compound, theory, remark, migration barrier of the Si interstitial or interstitialcy (along [001]) [eV], migration barrier of the Si interstitial or interstitialcy (along [1-30]) [eV]
Si diffusion along the Σ5 (310)[001] symmetric tilt grain boundary in bcc W, GGA-PBEsol, the same calculation in r2SCAN missed its lab check, 2.31, 2.31